Computed values

Within LAK with a full core hole on r2SCAN geometries, an O atom (neighbours Ga at 2.04 Å (which has 6 O), In at 2.12 Å (5 O), In at 2.19 Å (6 O), In at 2.26 Å (7 O)) in amorphous In-Ga-O with In:Ga = 2:1 (sample 2, generated by quenching, no defect introduced, smeared by 1 eV, energy axis anchored to the peak position measured for ZnO) (remark: such values missed their lab check; a learned potential made the glass) is found to have an oxygen K-edge XAS onset (0.25 Mb cross-section threshold) of 532.13 eV, a center of gravity of the O K-edge absorption from 528 to 548 eV of 538.11 eV, an oxygen K-edge absorption peak energy (1st of 3 peaks) of 534.5 eV, an O K-edge XAS peak position (peak 2 of 3) of 538.9 eV and an energy of the 3rd of 3 peaks in the O K-edge XAS spectrum of 540.8 eV.